{"formula": "Zr2N2ICl", "sg": "R3m", "xc": "r2SCAN+rVV10", "minimum energy separation to the next conduction band for states near the CBM [eV]": 1.17, "minimum energy spacing between the highest and second-highest valence bands near the band edge [eV]": 0.00, "hole effective mass averaged in the layer plane [mₑ]": 0.46}
{"formula": "CuSnTaS5", "sg": "P21/m, no. 11", "xc": "r2SCAN+rVV10", "minimum energy separation to the next conduction band for states near the CBM [eV]": 0.05, "minimum energy spacing between the highest and second-highest valence bands near the band edge [eV]": 0.13, "mh* (lightest in-plane direction) [mₑ]": 0.47, "ratio of largest to smallest in-plane hole effective mass": 18.9}